HSE06 run on a Si dangling bond (backed by three O) near the interface of SiO2 on Si0.75Ge0.25(110) strained to Si, 4.3 Å into the amorphous SiO2 from interface 2, total charge 0, reaction: Si• + NH3 → Si-NH2 + H (remark: one path at one site in one model; the bonds that change differ from those named; an end point may not be fully relaxed; the products have a lower arrangement; not checked against measurements) finished: energy of the final state relative to the neutral dangling bond alone and NH3 in the gas = 0.07 eV